At the r²SCAN level, AgAuIn4 [I422] shows an alloy formation enthalpy from the I4/mcm parent compounds AgIn<sub>2</sub> and AuIn<sub>2</sub> of -7.140 meV atom⁻¹.